Relaxed structures from a DFT study of these cases:
- an O vacancy with added N near the interface of monoclinic HfO2(001) on amorphous SiO2
- an O vacancy near the interface of monoclinic HfO2(001) on amorphous SiO2

They can include metastable forms and reference structures, such as a clean host or a free molecule. Learned potentials proposed many of the starting structures, and made any amorphous part.

A periodic cell (Hf50NO177Si39, charge +1), relaxed in r2SCAN:
267
Lattice="11.4649 0 0 0.1224 11.5557 0 0 0 26.6217" pbc="T T T"
O 10.488 1.84 0.104
O 0.533 4.083 0.052
O 2.882 8.646 0.094
O 7.936 8.839 0.113
O 3.444 11.321 0.093
O 1.179 6.735 0.212
O 6.141 4.163 0.302
O 2.779 2.296 0.515
O 9.645 5.299 0.537
O 0.588 9.311 0.517
O 7.45 0.253 0.627
Hf 5.677 11.403 0.672
O 5.463 7.008 0.759
Hf 3.551 6.782 0.94
Hf 9.994 9.02 0.973
Hf 0.777 2.237 1.217
Hf 7.751 4.498 1.235
Hf 9.123 0.791 1.399
Hf 4.716 3.194 1.379
Hf 0.131 5.587 1.581
Hf 2.403 10.1 1.55
Hf 6.822 7.997 1.676
O 1.185 0.314 1.779
O 8.3 2.693 1.81
O 3.6 4.903 1.754
O 5.844 9.731 1.891
O 10.631 7.36 2.009
O 5.469 1.454 2.367
O 10.129 10.696 2.406
O 0.91 3.777 2.544
O 7.748 6.171 2.466
O 3.285 8.355 2.575
O 10.811 1.754 2.742
O 8.612 8.677 2.726
O 6.291 4.032 2.823
O 1.664 6.278 2.838
O 3.85 10.97 2.786
O 3.54 2.858 3.236
O 10.326 5.121 3.24
O 8.141 0.565 3.291
O 1.246 9.74 3.287
O 5.89 7.587 3.504
Hf 0.208 0.005 3.651
Hf 7.139 2.299 3.676
Hf 2.617 4.623 3.694
Hf 9.491 6.974 3.706
Hf 4.831 9.352 3.746
Hf 3.972 1.058 4.023
Hf 10.857 3.359 4.149
Hf 1.768 7.935 4.133
Hf 8.665 10.307 4.094
Hf 6.315 5.694 4.167
O 1.933 0.796 4.41
O 8.852 3.043 4.51
O 4.316 5.404 4.478
O 6.65 10.042 4.459
O 11.222 7.565 4.576
O 5.864 1.315 5.039
O 1.305 3.637 5.104
O 8.217 5.931 5.122
O 10.546 10.549 5.056
O 3.645 8.248 5.17
O 11.144 1.471 5.341
O 6.595 3.782 5.387
O 2.057 6.078 5.432
O 8.938 8.39 5.376
O 4.364 10.721 5.359
O 3.595 2.041 5.914
O 8.279 11.3 5.941
O 10.496 4.388 5.972
O 1.363 8.961 5.954
O 5.954 6.589 6.066
Hf 1.591 1.74 6.275
Hf 8.477 4.063 6.338
Hf 10.842 8.627 6.341
Hf 6.277 10.964 6.293
Hf 3.926 6.365 6.375
Hf 9.901 0.426 6.705
Hf 5.325 2.742 6.704
Hf 3.108 9.654 6.75
Hf 0.77 5.066 6.784
Hf 7.696 7.352 6.784
O 2.119 11.438 7.045
O 8.973 2.249 7.144
O 4.359 4.528 7.132
O 6.699 9.121 7.103
O 11.312 6.859 7.25
O 6.22 1.052 7.665
O 1.652 3.36 7.712
O 10.879 10.287 7.658
O 8.572 5.658 7.779
O 3.999 7.958 7.782
O 4.777 10.527 7.939
O 0.096 1.307 7.954
O 7.011 3.635 7.997
O 9.345 8.207 8.029
O 2.443 5.922 8.061
O 8.841 0.107 8.537
O 4.289 2.429 8.546
O 2.024 9.309 8.574
O 11.158 4.71 8.658
O 6.667 7.043 8.708
Hf 7.915 1.888 8.907
Hf 3.334 4.197 8.944
Hf 5.657 8.81 8.941
Hf 1.079 11.121 8.87
Hf 10.223 6.522 9.06
Hf 4.704 0.595 9.284
Hf 9.369 9.846 9.348
Hf 0.163 2.885 9.365
Hf 7.103 5.204 9.424
Hf 2.466 7.543 9.463
O 2.702 0.264 9.658
O 7.379 9.574 9.714
O 9.645 2.463 9.905
O 5.085 4.901 9.864
O 0.501 7.099 9.957
O 11.266 10.105 10.223
O 6.59 0.844 10.258
O 2.047 3.139 10.283
O 8.963 5.4 10.417
O 4.409 7.727 10.423
O 0.459 0.989 10.538
O 7.335 3.305 10.541
O 5.115 10.22 10.521
O 2.808 5.585 10.653
O 9.644 7.968 10.71
O 4.322 1.591 11.095
O 8.962 10.967 11.144
O 2.082 8.68 11.242
O 11.305 3.82 11.345
Hf 2.319 1.175 11.526
O 6.706 6.11 11.537
Hf 9.231 3.665 11.613
Hf 4.719 5.922 11.63
Hf 7.04 10.504 11.583
Hf 11.5 8.366 11.68
Hf 10.607 0.056 11.836
Hf 6.137 2.212 11.797
Hf 1.637 4.515 11.95
Hf 3.864 9.425 11.934
O 2.972 11.074 12.312
Hf 8.361 7.088 12.351
O 7.446 8.777 12.361
O 5 3.828 12.497
O 1.337 6.752 12.747
O 10.993 9.927 12.729
O 9.645 1.684 12.831
O 7.208 0.713 12.884
O 2.526 2.87 12.864
O 7.642 3.128 13.05
O 9.524 5.001 13.071
O 3.957 7.684 13.058
O 5.444 10.515 13.081
O 0.703 0.675 13.15
O 10.383 7.316 13.184
O 3.349 5.372 13.263
O 4.759 1.575 13.628
Si 3.995 3.076 13.564
N 0.784 5.561 13.573
Si 8.247 1.746 13.668
Si 2.748 6.805 13.724
Si 10.586 5.858 13.945
Si 5.032 0.032 14.264
O 8.079 6.894 14.341
O 1.591 9.81 14.278
Si 0.83 11.288 14.463
O 3.843 3.499 15.069
O 3.931 10.987 15.09
O 10.796 11.037 15.082
O 2.326 7.412 15.152
O 8.186 1.709 15.286
O 6.148 0.24 15.396
O 10.491 5.394 15.497
O 8.95 9.107 15.504
Si 1.598 8.811 15.573
O 1.542 0.433 15.688
Si 8.224 7.657 15.747
O 11.504 8.627 15.936
Si 10.331 9.77 15.998
Si 6.876 1.395 16.25
Si 2.903 11.14 16.317
O 5.972 2.744 16.421
O 6.772 7.841 16.402
Si 4.585 3.598 16.494
O 4.761 5.184 16.732
O 2.404 9.633 16.723
O 9.059 6.88 16.928
Si 10.294 5.851 17.057
O 3.447 0.362 17.549
O 3.525 3.012 17.548
O 10.187 10.288 17.501
O 0.179 6.578 17.563
O 4.579 7.729 17.644
O 7.195 0.798 17.714
Si 6.095 8.324 17.776
O 6.343 9.909 17.843
Si 4.213 6.164 17.912
O 2.638 6 18.119
O 10.043 4.68 18.187
Si 3.086 1.712 18.387
O 1.508 1.697 18.69
Si 7.028 11.087 18.721
Si 1.222 6.373 18.778
Si 10.055 10.575 19.074
O 5.009 5.658 19.222
O 6.669 7.703 19.173
O 10.75 0.362 19.42
O 8.461 10.7 19.388
O 1.349 7.723 19.634
O 3.982 1.742 19.711
Si 10.723 4.378 19.671
O 0.67 5.175 19.709
Si 0.385 1.461 19.841
O 10.749 9.374 19.916
O 5.924 11.369 19.863
O 11.015 2.827 19.967
Si 6.159 6.435 20.042
O 7.401 5.459 20.316
Si 0.733 8.922 20.499
O 1.817 10.137 20.457
Si 4.821 0.784 20.698
O 9.807 4.867 20.914
O 1.176 1.01 21.203
O 5.859 1.7 21.516
O 5.468 6.818 21.468
O 3.675 0 21.57
Si 8.342 5.013 21.552
Si 2.192 11.248 21.594
O 5.231 4.186 21.968
O 7.762 3.592 22.142
O 0.553 8.48 22.052
Si 6.26 2.998 22.368
Si 5.038 5.691 22.55
O 8.309 6.183 22.699
O 1.706 10.617 23.031
O 3.547 5.819 23.095
Si 0.745 9.332 23.413
O 6.004 5.817 23.845
O 6.064 2.482 23.903
Si 7.395 6.591 23.993
O 10.772 9.8 23.963
O 10.125 0.695 24.329
O 7.114 8.155 24.258
O 11.237 2.982 24.413
O 1.707 4.684 24.36
O 8.274 10.409 24.502
O 3.531 1.428 24.587
Si 3.22 5.174 24.553
O 1.339 8.401 24.596
O 10.705 5.498 24.76
Si 9.803 10.761 24.804
Si 4.809 2.43 24.898
O 4.136 3.887 24.941
Si 0.331 4.357 25.062
Si 11.088 1.609 25.202
O 8.136 6.014 25.324
Si 7.27 9.405 25.293
O 1.122 1.069 25.675
O 3.455 6.227 25.701
O 5.936 10.19 25.718
Si 9.682 6.21 25.782
Si 2.758 1.091 25.975
O 10.137 7.72 26.011
Si 1.382 8.217 26.194
O 5.216 1.826 26.37
O 9.97 10.768 26.426

A periodic cell (Hf50NO177Si39, charge +3), relaxed in r2SCAN:
267
Lattice="11.4649 0 0 0.1224 11.5557 0 0 0 26.6217" pbc="T T T"
O 10.462 1.816 0.04
O 0.502 4.056 0.005
O 2.876 8.618 0.044
O 7.931 8.874 0.105
O 3.422 11.29 0.058
O 6.066 4.137 0.245
O 1.174 6.7 0.19
O 2.746 2.263 0.468
O 0.584 9.283 0.457
O 7.436 0.264 0.577
O 9.66 5.262 0.574
Hf 5.662 11.406 0.624
O 5.483 6.987 0.72
Hf 3.567 6.771 0.88
Hf 9.989 9.017 0.923
Hf 7.691 4.517 1.15
Hf 0.751 2.231 1.155
Hf 9.104 0.802 1.338
Hf 4.669 3.176 1.323
Hf 0.127 5.572 1.543
Hf 2.389 10.084 1.49
Hf 6.825 8 1.638
O 1.161 0.301 1.729
O 3.573 4.899 1.715
O 8.272 2.716 1.753
O 5.835 9.73 1.853
O 10.632 7.359 1.975
O 5.46 1.461 2.338
O 7.746 6.17 2.428
O 10.112 10.706 2.357
O 0.905 3.767 2.501
O 3.281 8.358 2.531
O 10.795 1.76 2.696
O 8.609 8.682 2.694
O 3.833 10.972 2.744
O 6.275 4.052 2.77
O 1.652 6.28 2.814
O 8.127 0.578 3.243
O 3.522 2.855 3.194
O 10.347 5.136 3.246
O 1.23 9.738 3.235
O 5.887 7.595 3.467
Hf 0.203 0.004 3.583
Hf 7.132 2.316 3.606
Hf 2.618 4.63 3.634
Hf 9.499 6.981 3.656
Hf 4.828 9.36 3.688
Hf 3.971 1.059 3.965
Hf 8.661 10.321 4.033
Hf 10.854 3.36 4.093
Hf 6.323 5.702 4.109
Hf 1.764 7.942 4.072
O 1.926 0.803 4.367
O 4.319 5.416 4.435
O 6.649 10.051 4.428
O 8.848 3.046 4.477
O 11.22 7.595 4.535
O 5.863 1.327 5.006
O 10.536 10.559 5.01
O 1.302 3.648 5.065
O 8.22 5.94 5.091
O 3.642 8.258 5.126
O 11.14 1.481 5.305
O 6.59 3.797 5.342
O 8.934 8.406 5.34
O 4.366 10.738 5.316
O 2.055 6.088 5.387
O 3.592 2.066 5.862
O 1.366 8.992 5.905
O 8.279 11.334 5.9
O 10.501 4.378 5.951
O 5.963 6.617 6.025
Hf 1.596 1.764 6.201
Hf 6.282 10.992 6.236
Hf 8.483 4.079 6.274
Hf 3.937 6.386 6.296
Hf 10.844 8.667 6.269
Hf 9.894 0.458 6.642
Hf 5.323 2.753 6.638
Hf 0.78 5.076 6.707
Hf 7.704 7.372 6.725
Hf 3.113 9.682 6.677
O 2.129 11.475 7.004
O 8.981 2.28 7.141
O 4.366 4.546 7.086
O 6.73 9.158 7.087
O 11.293 6.859 7.167
O 6.232 1.085 7.646
O 10.875 10.337 7.609
O 1.651 3.382 7.68
O 8.582 5.676 7.75
O 4.018 7.989 7.731
O 0.096 1.347 7.931
O 4.786 10.558 7.911
O 7 3.656 7.956
O 2.456 5.952 7.991
O 9.363 8.244 7.994
O 8.831 0.144 8.514
O 4.269 2.443 8.497
O 2.038 9.351 8.496
O 11.167 4.731 8.653
O 6.674 7.061 8.666
Hf 1.108 11.155 8.802
Hf 7.893 1.917 8.864
Hf 3.331 4.218 8.859
Hf 5.683 8.842 8.889
Hf 10.261 6.544 8.951
Hf 4.71 0.624 9.244
Hf 0.153 2.893 9.306
Hf 7.073 5.214 9.34
Hf 2.541 7.584 9.336
Hf 9.384 9.903 9.273
O 2.702 0.299 9.644
O 7.421 9.535 9.737
O 5.072 4.918 9.818
O 0.545 7.211 9.805
O 9.642 2.533 9.922
O 11.281 10.143 10.153
O 6.585 0.868 10.252
O 1.981 3.245 10.277
O 8.919 5.471 10.423
O 4.443 7.749 10.365
O 0.459 1.05 10.534
O 7.323 3.342 10.52
O 5.163 10.242 10.502
O 2.811 5.632 10.578
O 9.709 7.932 10.666
O 4.303 1.659 11.051
O 2.163 8.807 11.099
O 8.983 10.975 11.123
Hf 2.327 1.185 11.519
O 11.231 3.999 11.485
O 6.658 6.17 11.468
Hf 0.223 8.457 11.508
Hf 9.192 3.68 11.591
Hf 4.673 5.932 11.58
Hf 7.082 10.486 11.58
Hf 10.621 0.089 11.812
Hf 6.106 2.238 11.775
Hf 1.625 4.588 11.853
Hf 3.92 9.451 11.902
Hf 8.4 7.055 11.977
O 3.002 11.091 12.299
O 7.546 8.73 12.39
O 4.964 3.905 12.495
O 1.241 6.728 12.567
O 11.05 9.928 12.635
O 7.207 0.735 12.845
O 9.641 1.727 12.802
O 2.492 2.899 12.819
O 3.877 7.619 12.936
O 7.644 3.156 13.034
O 9.253 5.222 13.099
O 5.467 10.52 13.075
O 0.692 0.642 13.164
O 10.356 7.546 13.153
O 3.094 5.318 13.26
Si 3.95 3.125 13.549
O 4.766 1.627 13.572
Si 8.237 1.757 13.643
Si 2.57 6.833 13.556
N 10.863 6.97 14.13
Si 5.023 0.078 14.228
O 1.545 9.733 14.254
Si 0.791 11.214 14.451
Si 9.568 5.718 14.595
O 8.356 6.744 14.883
O 2.236 7.34 15.048
O 10.739 10.931 15.025
O 3.879 11.114 15.03
O 3.817 3.51 15.067
O 8.177 1.732 15.256
O 6.147 0.253 15.353
Si 1.623 8.757 15.569
O 1.448 0.311 15.734
O 10.104 4.878 15.848
O 9.01 9.079 15.928
O 0.108 8.658 16.143
Si 6.866 1.403 16.227
Si 10.425 9.834 16.184
Si 8.388 7.635 16.281
Si 2.896 11.113 16.307
O 5.95 2.739 16.394
Si 4.549 3.572 16.509
O 2.555 9.546 16.636
O 6.885 7.669 16.747
O 4.743 5.147 16.79
O 9.305 6.816 17.334
Si 10.329 5.552 17.378
O 3.498 2.944 17.547
O 0.37 6.104 17.509
O 3.387 0.317 17.57
O 10.427 10.569 17.588
O 7.206 0.798 17.675
O 4.6 7.695 17.772
O 6.351 9.914 17.826
Si 4.324 6.105 18.038
Si 6.078 8.342 17.979
Si 3.065 1.666 18.433
O 2.783 5.895 18.401
O 10.058 4.535 18.599
Si 7.058 11.098 18.697
O 1.498 1.685 18.803
Si 1.297 6.268 18.852
O 5.286 5.62 19.236
Si 10.114 10.692 19.169
O 8.499 10.71 19.331
O 1.239 7.759 19.436
O 6.651 7.855 19.416
O 10.72 0.472 19.676
O 3.997 1.682 19.73
O 10.764 9.438 19.95
O 5.977 11.358 19.85
O 0.724 5.246 19.958
Si 0.472 1.461 20.053
Si 10.837 4.364 20.06
Si 6.275 6.476 20.185
O 11.226 2.855 20.38
O 1.883 10.077 20.446
O 7.588 5.605 20.477
Si 0.75 8.904 20.453
Si 4.871 0.743 20.711
O 1.322 0.923 21.329
O 9.919 4.875 21.276
O 5.904 1.678 21.51
O 5.475 6.788 21.558
Si 2.306 11.128 21.631
O 3.906 11.446 21.585
Si 8.399 5.032 21.758
O 5.239 4.158 21.952
O 0.593 8.393 21.987
O 7.763 3.59 22.206
Si 6.265 2.976 22.377
Si 5.015 5.633 22.589
O 8.298 6.143 22.945
O 1.813 10.458 23.04
O 3.502 5.762 23.06
Si 0.774 9.224 23.368
O 6.027 2.468 23.904
O 5.93 5.72 23.928
O 10.813 9.754 23.9
Si 7.289 6.523 24.163
O 10.114 0.645 24.259
O 1.606 4.756 24.321
O 11.231 2.939 24.355
O 7.004 8.088 24.356
O 8.292 10.313 24.427
O 3.502 1.363 24.54
Si 3.145 5.145 24.519
O 1.312 8.269 24.555
O 10.562 5.415 24.748
Si 9.817 10.701 24.731
Si 4.75 2.396 24.861
O 4.016 3.825 24.904
Si 0.256 4.33 25.018
Si 11.066 1.565 25.139
Si 7.255 9.399 25.277
O 8.015 5.966 25.534
O 1.094 1.024 25.633
O 3.448 6.19 25.663
O 5.935 10.218 25.675
Si 9.623 6.163 25.817
Si 2.724 1.049 25.928
O 10.084 7.676 25.991
Si 1.378 8.171 26.153
O 5.164 1.798 26.338
O 9.968 10.736 26.358

A periodic cell (Hf50NO177Si39, charge +4, net moment 1 μB), relaxed in r2SCAN:
267
Lattice="11.4649 0 0 0.1224 11.5557 0 0 0 26.6217" pbc="T T T"
O 10.494 1.81 0.014
O 0.52 4.06 0.005
O 2.915 8.623 0.049
O 5.948 4.141 0.123
O 7.939 8.873 0.114
O 3.484 11.307 0.096
O 1.229 6.702 0.214
O 0.601 9.271 0.442
O 2.762 2.253 0.478
O 7.428 0.289 0.577
O 9.645 5.232 0.601
Hf 5.673 11.371 0.644
O 5.568 6.786 0.787
Hf 3.598 6.758 0.878
Hf 10.004 9.002 0.916
Hf 7.685 4.555 1.118
Hf 0.745 2.229 1.161
Hf 9.122 0.793 1.312
Hf 4.554 3.142 1.409
Hf 2.397 10.072 1.506
Hf 0.142 5.574 1.551
Hf 6.85 7.975 1.647
O 1.175 0.301 1.728
O 8.242 2.759 1.669
O 3.53 4.893 1.719
O 5.815 9.685 1.813
O 10.639 7.354 1.973
O 5.418 1.44 2.341
O 10.104 10.698 2.345
O 7.778 6.131 2.433
O 0.903 3.756 2.507
O 3.29 8.329 2.528
O 10.777 1.754 2.674
O 6.235 4.057 2.694
O 8.604 8.664 2.687
O 1.632 6.269 2.843
O 3.838 10.942 2.762
O 8.131 0.601 3.216
O 3.492 2.844 3.218
O 1.233 9.732 3.227
O 10.37 5.142 3.257
O 5.918 7.593 3.468
Hf 0.201 0.001 3.585
Hf 7.115 2.321 3.589
Hf 2.586 4.641 3.68
Hf 9.511 6.976 3.672
Hf 4.83 9.34 3.704
Hf 3.96 1.028 3.997
Hf 8.658 10.328 4.025
Hf 10.845 3.356 4.097
Hf 6.317 5.688 4.113
Hf 1.763 7.941 4.085
O 1.919 0.787 4.373
O 8.83 3.062 4.435
O 4.313 5.418 4.422
O 6.644 10.068 4.399
O 11.224 7.599 4.536
O 5.866 1.335 4.992
O 10.536 10.56 4.997
O 1.294 3.646 5.075
O 8.218 5.941 5.086
O 3.647 8.259 5.126
O 11.134 1.48 5.294
O 6.578 3.799 5.303
O 8.935 8.411 5.333
O 4.371 10.738 5.32
O 2.057 6.081 5.394
O 3.587 2.049 5.871
O 10.491 4.364 5.948
O 1.367 8.989 5.904
O 8.279 11.328 5.882
O 5.961 6.605 6.016
Hf 1.585 1.758 6.22
Hf 6.286 10.989 6.242
Hf 8.473 4.08 6.269
Hf 3.937 6.383 6.311
Hf 10.84 8.668 6.28
Hf 9.89 0.456 6.644
Hf 5.319 2.753 6.639
Hf 0.769 5.071 6.725
Hf 7.702 7.373 6.726
Hf 3.11 9.682 6.691
O 2.124 11.472 7.005
O 8.961 2.272 7.111
O 4.36 4.541 7.076
O 6.722 9.155 7.07
O 11.287 6.856 7.162
O 6.225 1.078 7.632
O 10.872 10.335 7.601
O 1.65 3.374 7.684
O 8.579 5.67 7.739
O 4.015 7.984 7.729
O 0.09 1.345 7.928
O 6.992 3.657 7.936
O 4.785 10.554 7.912
O 2.456 5.944 7.994
O 9.359 8.242 7.991
O 8.827 0.144 8.507
O 4.278 2.448 8.495
O 2.036 9.351 8.495
O 11.165 4.73 8.641
O 6.676 7.066 8.655
Hf 1.102 11.155 8.815
Hf 7.887 1.917 8.858
Hf 3.334 4.218 8.87
Hf 5.682 8.845 8.898
Hf 10.253 6.543 8.956
Hf 4.703 0.623 9.25
Hf 0.154 2.897 9.317
Hf 7.072 5.217 9.339
Hf 2.54 7.584 9.344
Hf 9.383 9.903 9.283
O 2.695 0.312 9.639
O 7.415 9.546 9.728
O 5.07 4.932 9.81
O 0.541 7.194 9.801
O 9.636 2.536 9.892
O 11.281 10.14 10.146
O 6.584 0.875 10.243
O 1.989 3.254 10.28
O 8.923 5.474 10.414
O 4.447 7.756 10.361
O 0.455 1.053 10.541
O 7.321 3.347 10.505
O 5.158 10.249 10.505
O 2.81 5.643 10.59
O 9.702 7.938 10.664
O 4.3 1.662 11.048
O 2.159 8.795 11.092
O 8.988 10.96 11.135
O 11.235 3.982 11.45
Hf 2.322 1.198 11.529
O 6.67 6.178 11.452
Hf 0.224 8.414 11.52
Hf 9.194 3.668 11.576
Hf 4.675 5.943 11.586
Hf 7.077 10.488 11.588
Hf 10.635 0.071 11.823
Hf 6.102 2.245 11.771
Hf 1.618 4.598 11.86
Hf 3.912 9.458 11.907
Hf 8.406 7.058 11.982
O 2.985 11.092 12.283
O 7.515 8.719 12.373
O 4.965 3.929 12.48
O 1.216 6.748 12.602
O 11.107 9.911 12.62
O 7.206 0.738 12.836
O 9.639 1.729 12.781
O 2.497 2.913 12.822
O 3.871 7.622 12.933
O 7.646 3.158 13.021
O 9.278 5.202 13.08
O 5.451 10.54 13.082
O 0.689 0.646 13.186
O 3.086 5.329 13.259
O 10.292 7.641 13.251
O 4.788 1.664 13.561
Si 8.24 1.758 13.633
Si 3.958 3.155 13.55
Si 2.563 6.843 13.566
Si 5.026 0.114 14.229
N 10.692 6.974 14.223
O 1.577 9.747 14.272
Si 0.79 11.211 14.473
Si 9.518 5.619 14.611
O 8.27 6.594 14.914
O 10.732 10.892 15.009
O 3.853 11.229 15.024
O 3.84 3.546 15.067
O 2.236 7.348 15.058
O 8.186 1.744 15.244
O 6.155 0.269 15.351
Si 1.675 8.784 15.596
O 1.411 0.301 15.78
O 10.115 4.803 15.844
O 9.061 8.961 15.835
Si 6.878 1.421 16.224
O 0.176 8.68 16.191
Si 10.425 9.781 16.162
Si 8.386 7.563 16.266
Si 2.901 11.154 16.323
O 5.967 2.761 16.387
Si 4.571 3.602 16.513
O 2.639 9.569 16.632
O 4.772 5.173 16.805
O 6.899 7.689 16.757
O 9.3 6.747 17.324
Si 10.335 5.495 17.376
O 3.518 2.977 17.549
O 0.375 6.05 17.497
O 3.381 0.356 17.593
O 10.316 10.511 17.563
O 7.22 0.823 17.673
O 4.614 7.722 17.781
O 6.358 9.947 17.823
Si 4.339 6.133 18.049
Si 6.091 8.374 17.98
Si 3.065 1.713 18.443
O 2.796 5.919 18.402
O 10.062 4.492 18.607
Si 7.056 11.13 18.701
O 1.497 1.752 18.806
Si 1.294 6.238 18.844
Si 10.088 10.688 19.151
O 5.297 5.661 19.258
O 1.179 7.725 19.433
O 6.667 7.9 19.421
O 8.481 10.746 19.37
O 10.736 0.469 19.591
O 3.981 1.726 19.753
O 5.964 11.405 19.84
O 0.745 5.194 19.945
Si 0.462 1.458 20.032
O 10.746 9.449 19.954
Si 10.842 4.34 20.068
Si 6.296 6.524 20.19
O 11.194 2.828 20.422
Si 0.722 8.884 20.446
O 1.881 10.033 20.437
O 7.614 5.661 20.489
Si 4.849 0.763 20.713
O 1.299 0.885 21.303
O 9.936 4.89 21.28
O 5.864 1.684 21.557
O 5.509 6.833 21.575
Si 2.295 11.1 21.605
O 3.89 11.439 21.568
Si 8.414 5.046 21.753
O 5.233 4.194 21.934
O 0.569 8.379 21.988
O 7.761 3.6 22.165
Si 6.259 3.01 22.358
Si 5.015 5.668 22.572
O 3.498 5.829 23.032
O 8.307 6.114 22.988
O 1.815 10.441 23.03
Si 0.785 9.205 23.364
O 6.049 2.567 23.916
O 5.91 5.719 23.936
O 10.835 9.73 23.941
Si 7.279 6.497 24.18
O 10.15 0.636 24.251
O 11.346 2.918 24.34
O 1.562 4.913 24.328
O 7.021 8.064 24.389
O 8.31 10.307 24.427
Si 3.123 5.215 24.482
O 3.612 1.335 24.61
O 1.343 8.251 24.552
Si 9.835 10.698 24.73
O 3.916 3.836 24.819
O 10.498 5.338 24.762
Si 4.768 2.484 24.856
Si 0.267 4.335 25.016
Si 11.118 1.549 25.117
Si 7.274 9.396 25.277
O 1.137 0.983 25.621
O 7.977 5.917 25.58
O 3.506 6.21 25.656
O 5.955 10.22 25.676
Si 9.601 6.122 25.832
Si 2.748 1.033 25.941
O 10.072 7.629 26.001
Si 1.418 8.166 26.149
O 5.254 1.978 26.367
O 9.964 10.744 26.365
